Simulation summary

formula, symmetry, case, method, remark, result, experiment
cubic spinel CdIn₂O₄, -, "Ga_In, x_Ga = 12.5%", HISS, -, calculated largest energy gap near the Fermi level 3.600 eV; calculated HOMO-LUMO gap 3.600 eV, -
MgCu₂SiS₃Se, "Cm, monoclinic", "As_S (site 2 of 2), substitution level 1/12", LDA, -, calculated largest energy gap near the Fermi level 1.047 eV; calculated HOMO-LUMO gap 0.000 eV, -
ZnBi₂O₄, "C2/m, monoclinic", "Ge_Bi, substitution level 1/8", HSE06, -, calculated largest energy gap near the Fermi level 1.912 eV; calculated HOMO-LUMO gap 1.912 eV; net spin magnetic moment per cell 1 μ_B; maximum atom-resolved spin moment 0.161 μ_B, -
HfZr₂Ni₄Bi₄, "Fmm2, orthorhombic", "Va_Bi× (8-fold site), 33 atoms per supercell", HSE06, doubtful, calculated largest energy gap near the Fermi level 0.204 eV, -
ordered SnS₁.₅Se₀.₅, "P3m1, trigonal", "Te_S (site 4 of 6), substitution level 1/18", rev-vdW-DF2, -, calculated largest energy gap near the Fermi level 0.549 eV; calculated HOMO-LUMO gap 0.549 eV, -
rock-salt PbSe, Fm-3m, "Ca substituting for Pb, 1 in 16", MS1, -, calculated largest energy gap near the Fermi level 0.529 eV; calculated HOMO-LUMO gap 0.529 eV, "undoped PbSe (cubic, Fm-3m): band gap 0.27 eV (300 K)"
Ti3GeO8, Cmmm, "neutral O vacancy (site 3 of 3), 24-atom cell", GFN1-xTB (tight binding), -, calculated largest energy gap near the Fermi level 1.689 eV; calculated HOMO-LUMO gap 1.689 eV, -
RbK₂I₃, "P-3m1, trigonal", "Va_Rb×, 24 atoms per supercell", r²SCAN, -, calculated largest energy gap near the Fermi level 4.571 eV; calculated HOMO-LUMO gap 0.000 eV, -
Pb₄Sn₂S₃Te₃, "P3m1, trigonal", "Al_Sn (next to 3 S and 3 Te), substitution level 1/6", HSE06, -, calculated largest energy gap near the Fermi level 0.680 eV; calculated HOMO-LUMO gap 0.000 eV, -
ZnPVO₅, "C2/c, monoclinic", "Va_Zn×, 32 atoms per supercell", HISS, doubtful, calculated largest energy gap near the Fermi level 1.220 eV, -
ilmenite-type ZnGeO₃, -, "Pt_Ge, substitution level 1/8", GW (G0W0@HSE06), -, calculated largest energy gap near the Fermi level 4.504 eV; calculated HOMO-LUMO gap 4.504 eV, -
ordered Sc₀.₈₇₅Al₀.₁₂₅N, "Pmmm, orthorhombic", "Va_Sc× (site 1 of 4), 32 atoms per supercell", r²SCAN, "doubtful: the moment doesn't fit the electron count, so bands are partly filled on this k-mesh", calculated largest energy gap near the Fermi level 0.506 eV; calculated HOMO-LUMO gap 0.000 eV, -